First-principles data

CuYLaSi3 (space group #69) by r2SCAN meta-GGA → absorption of a small sphere in water (400 to 700 nm) 14 μm²/μm³, absorption of a small sphere in water (700 to 1350 nm) 5.0 μm²/μm³
Zn3Pt2PdZr3 (space group #189) by r2SCAN meta-GGA → states at Fermi level with spin-orbit coupling 0.54 per eV per atom